Task: estimate the r²SCAN result for Al2Te2Se in I41md.
Answer: hole mass (harmonic mean over directions) 0.394 m_e, elastic constant C11 64.03 GPa, elastic constant C12 12.45 GPa, elastic constant C13 7.01 GPa, elastic constant C33 35.26 GPa and elastic constant C44 14.48 GPa

Q: What does HSE12s give for orthorhombic NaCuF<sub>3</sub> in Pnma, No. 62?
A: The hole mass (harmonic mean over directions) is 3.847 m_e and the largest spin moment on one atom is 0.879 μB.

Task: estimate the rev-vdW-DF2 result for rhombohedral ZrOHBr in R3m, No. 160.
Answer: hole mass (harmonic mean over directions) 1.664 m_e

Q: What does LDA give for tetragonal MgAg<sub>2</sub>TiS<sub>4</sub> in I-4, No. 82?
A: The hole mass (harmonic mean over directions) is 1.061 m_e.

Q: What does HSE06 give for triclinic Lu<sub>5</sub>Sc<sub>3</sub>C<sub>6</sub> in P1, No. 1?
A: The hole mass (harmonic mean over directions) is 0.225 m_e, the shear modulus (Hill average) is 53.63 GPa, the Young's modulus (Hill average) is 137.2 GPa, the energy of mixing from Sc4C3 and Lu4C3 in the I-43d structure is 16.32 meV/atom, the Poisson's ratio (Hill average) is 0.279 and the longitudinal speed of sound in a polycrystal is 4.522 km/s.

Task: estimate the rVV10 result for a sheet of CuTeSeCl in P21/c (1 layer).
Answer: hole mass (harmonic mean over directions) 0.822 m_e

Q: What does WC give for rhombohedral LiMgH<sub>3</sub> in R-3, No. 148 (remark: doubtful)?
A: The hole mass (harmonic mean over directions) is 1.094 m_e.

Task: estimate the r²SCAN result for trigonal Cs<sub>2</sub>MgCrH<sub>6</sub> in P-3m1, No. 164 (remark: doubtful).
Answer: hole mass (harmonic mean over directions) 3.377 m_e

Task: estimate the HISS result for rhombohedral Rb<sub>3</sub>K<sub>2</sub>CuAs<sub>2</sub> in R-3m, No. 166 (remark: doubtful).
Answer: hole mass (harmonic mean over directions) 1.346 m_e

Task: estimate the LDA result for ZrHf2Se5S in Cm.
Answer: hole mass (harmonic mean over directions) 0.287 m_e

Q: What does LDA give for monoclinic BaHfWN<sub>4</sub> in P2<sub>1</sub>/m, No. 11 (remark: doubtful)?
A: The hole mass (harmonic mean over directions) is 1.344 m_e.

Task: estimate the r2SCAN+D3(BJ) result for orthorhombic LuScS<sub>2</sub>Br<sub>2</sub> in Pmm2, No. 25 (remark: doubtful).
Answer: hole mass (harmonic mean over directions) 0.616 m_e

Q: What does rVV10 give for a freestanding sheet of monoclinic AsS<sub>2</sub> in C2, No. 5 (1-layer-thick film)?
A: The hole mass (harmonic mean over directions) is 0.475 m_e.

Task: estimate the HSE06 result for tetragonal VGeO<sub>4</sub> in I4<sub>1</sub>md, No. 109.
Answer: hole mass (harmonic mean over directions) 1.424 m_e and largest spin moment on one atom 0.871 μB

Q: What does r²SCAN give for monoclinic CdSn<sub>5</sub>S<sub>6</sub> in C2/m, No. 12?
A: The hole mass (harmonic mean over directions) is 0.265 m_e.

Task: estimate the HSE06+D3(BJ) result for triclinic BaBi<sub>2</sub>F<sub>12</sub> in P-1, No. 2 (remark: doubtful).
Answer: hole mass (harmonic mean over directions) 5.801 m_e